V₂S [P4/nmm, No. 129] by r²SCAN+D3(BJ) → cell volume per atom 13.8 Å³ per atom